Task: estimate the hybrid DFT (HSE06) result for Ba1 O8 Sr1 Te2 in P-3m1.
Answer: electron band mass 0.52 m0

Task: estimate the DFT (r2SCAN) result for Ag4 Lu1 in I4/m.
Answer: C33 118.5 GPa, C44 56.54 GPa, Poisson's ratio from the Hill-averaged bulk and shear moduli 0.345, isotropic aggregate V_P 3.636 km/s, polycrystalline transverse sound velocity 1.768 km/s and Θ_D (elastic) 223.2 K

Task: estimate the AM05 result for Ga1 Mg3 Y4 in P4/mmm.
Answer: D(E) averaged from about 0.2 eV below to about 0.2 eV above E_F 1.008 states/eV per atom

Q: What does PET-OMAD-S (machine-learned potential) give for Al2 Ba1 Bi4 Ca1 in Imma?
A: The V/N is 29.4 Å3/atom.

Task: estimate the MEAM (force field) result for Co1 Mn6 Ni3 in P4mm.
Answer: compression modulus 157 GPa

Q: What does DFT (r2SCAN) give for Co1 Si2 V5 in P-4m2 (+1.2% [110] uniaxial strain)?
A: The unit-cell parameter a is 4.628 angstrom, the lattice parameter c is 4.625 angstrom, the volumetric mass density is 6.201 g/cm³, the average nearest-neighbor distance is 2.378 angstrom, the minimum distance from Si to its nearest neighbors is 2.575 angstrom and the largest Si–ligand distance in the first coordination shell is 2.599 angstrom.

Task: estimate the BLYP result for Ca2 O6 Sb1 Y1 in Fm-3m.
Answer: electron band mass 0.38 m0

Q: What does rev-vdW-DF2 give for Pd4CoIr7 in C2?
A: The D(E) averaged from about 0.4 eV below to about 0.4 eV above E_F is 1.202 states/eV per atom, the spin polarization near E_F is -0.90 % and the maximum site-projected spin moment is 1.687 μB.

Task: estimate the DFT (PBEsol) result for Mn1 N1 S1 Sc1 in P4/mmm.
Answer: V/N 13.0 Å3/atom

Task: estimate the r2SCAN+D4 result for C14H14Cl2HgN2O in P-1 (remark: doubtful).
Answer: hole effective mass (harmonic mean over directions) 2.842 m0

Q: What does r2SCAN+D3(BJ) give for Be1 Cu2 Ge1 S4 in Aem2 (remark: doubtful: it includes the strain energy of another functional's geometry)?
A: The heat of formation is -0.66 eV/atom.

Task: estimate the r2SCAN+rVV10 result for C4H4N6S2 in C2/c (2 GPa) (remark: doubtful).
Answer: hole effective mass (harmonic mean over directions) 2.280 m0

Task: estimate the TPSS result for Cs1 F6 Li1 Zr1 in P-31c (remark: doubtful: it includes the strain energy of another functional's geometry).
Answer: heat of formation -3.42 eV/atom

Q: What does DFT (PBEsol) give for Ba1 Co2 Si1 in P63/mmc (-3.6% (0001) biaxial strain)?
A: The unit-cell parameter a is 3.881 angstrom, the lattice parameter c is 11.23 angstrom, the volumetric mass density is 6.419 g/cm³, the average nearest-neighbor distance is 2.479 angstrom, the minimum distance from Co to its nearest neighbors is 2.263 angstrom and the largest Co–ligand distance in the first coordination shell is 2.329 angstrom.

Q: What does DFT-LDA give for S3 Se1 Sn1 W1 in R3m (remark: doubtful: it includes the strain energy of another functional's geometry)?
A: The heat of formation is -0.43 eV/atom.

Q: What does AM05 give for Fe3 Nb2 Ni1 in R-3m (ferromagnetic alignment)?
A: The calculated bandgap is 0.00 eV.

Q: What does DFT (r2SCAN) give for Ru2Rh2Co in R3m (remark: doubtful: it includes the strain energy of another functional's geometry)?
A: The heat of formation is 0.09 eV/atom.

Task: estimate the PET-OMat-S+D3(BJ) (machine-learned potential) result for Hg3 S2 Se2 Zn1 in Cmm2 (-1% [100] uniaxial strain).
Answer: energy difference ΔE with respect to the unstrained lattice 0.383 meV per atom and stress along the uniaxial loading direction (positive for tension) -0.468 GPa

Q: What does DFT-LDA give for Co1 Hg1 Ni2 in P4/mmm?
A: The net spin moment is 0.63 μB/atom.

Q: What does DFT (PBEsol) give for As1 Cu1 Na2 O4 in P1 (remark: doubtful)?
A: The hole effective mass (harmonic mean over directions) is 5.573 m0.

Task: estimate the hybrid DFT (HSE06) result for Rb3 Se1 Ta1 Te3 in Cmc21 (Cm ordering, 40% unlike pairs) (remark: doubtful: the cells may differ in a second way, such as a distortion that only some of them made, so their differences needn't come from the stated change).
Answer: ΔE vs. R3m order 0.366 meV per atom

Task: estimate the rMS-RPBEl result for Ge4 Sc1 Ti1 Zr4 in P4/m.
Answer: D(E) averaged from about 0.2 eV below to about 0.2 eV above E_F 0.911 states/eV per atom

Task: estimate the hybrid DFT (HSE06) result for SrPb2Br6 in R-3m (on the lattice of CaPb2Br6).
Answer: calculated bandgap 3.49 eV

Task: estimate the DFT (PBEsol) result for Be1 Cd7 Se1 Te7 in R3m.
Answer: heat of formation -0.36 eV/atom

Q: What does hybrid DFT (HSE06) give for Ba4W2SO7 in C2/m?
A: The heat of formation is -2.17 eV/atom.

Q: What does MACE-MPA-0 (machine-learned potential) give for IrCoPbO6 in P-31m?
A: The compression modulus is 59 GPa.

Q: What does PET-OMat-S (machine-learned potential) give for Ge1 Ni2 Si1 Ti2 in P21/m?
A: The V/N is 13.6 Å3/atom.

Task: estimate the DFT (PBEsol) result for Al1 Co4 Ti3 in P4/mmm.
Answer: D(E) averaged from about 0.2 eV below to about 0.2 eV above E_F 0.847 states/eV per atom, spin polarization near E_F 20.81 % and maximum site-projected spin moment 0.649 μB

Task: estimate the PET-OMAD-S (machine-learned potential) result for As3 In4 Sb1 in P-4m2.
Answer: V/N 29.8 Å3/atom

Q: What does SevenNet-0 (machine-learned potential) give for InNiSb in F-43m?
A: The lowest zone-centre optic mode frequency (negative when imaginary) is 107.3 cm-1.

Task: estimate the PBEsol+D3 result for CsPH in P1.
Answer: calculated direct gap E_g,dir 1.917 eV

Q: What does DFT (PBEsol) give for Li2 Si1 Te4 Zn1 in I-42m?
A: The compression modulus is 32 GPa.